First-principles data

Task: estimate the HSE06@PBE result for HfGeSiN4 in I212121, orthorhombic.
Answer: theoretical band gap E_g 4.10 eV

Q: What does DFT (PBEsol) give for FeCoB2 in P21/m, monoclinic ((010) in-plane biaxial strain of -1.2%)?
A: The magnetic moment is 0.00 μB per atom.

Q: What does DFT (PBE) give for KCuIn in F-43m, cubic (same cell size and shape as KPtIn)?
A: The average nearest-neighbor distance ⟨d_NN⟩ is 3.025 Å and the average distance from the Cu site to its 8 nearest neighbors is 3.025 Å.

Q: What does DFT (PBEsol) give for LaInO3 in R-3c, rhombohedral (ε = +2% along [0001], all other strain components zero)?
A: The E_strain is 3.128 meV/atom and the σ (uniaxial, tension positive) is 3.617 GPa.

Q: What does DFT (r2SCAN) give for YScSi2O7 in C2/c, monoclinic (C2 configuration, 33% heteroatomic pairs)?
A: The ρ is 3.709 g/cm³, the average nearest-neighbor distance ⟨d_NN⟩ is 1.722 Å, the a is 10.27 Å, the lattice parameter b is 8.786 Å, the c-axis length is 6.717 Å and the conventional unit cell angle β is 116.9 °.

Q: What does WC give for TaNbV4 in F-43m, cubic (remark: doubtful: it includes the strain energy of another functional's geometry)?
A: The ΔH_f is -0.07 eV atom⁻¹.

Measurements on SiC (P63mc) find a band gap of 3.3 eV (2H, 298 K, indirect, approximate).
Task: estimate the vdW-DF-cx result for 2H-SiC in P63mc (started as wurtzite).
Answer: theoretical band gap E_g 2.23 eV

Task: estimate the DFT-LDA result for VNbS4 in Cmmm, orthorhombic ((001) in-plane biaxial strain of +3%).
Answer: magnetic moment 0.05 μB per atom

Task: estimate the DFT (r2SCAN) result for Ga3PAs2 in Cmc21, orthorhombic.
Answer: m_h* (harmonic average over directions) 0.193 m₀

Task: estimate the DFT-LDA result for Ga4TeSe2S in R3m, rhombohedral (remark: doubtful: it includes the strain energy of another functional's geometry).
Answer: ΔH_f -0.51 eV atom⁻¹

Q: What does PET-OMat-S (machine-learned potential) give for Ni4SiGe in P-6m2, hexagonal?
A: The ΔH_f is -0.38 eV atom⁻¹.

Task: estimate the DFT (PBEsol) result for InGaN2 in P-4m2, tetragonal (remark: without LO-TO splitting).
Answer: highest Γ-point phonon frequency 612 cm⁻¹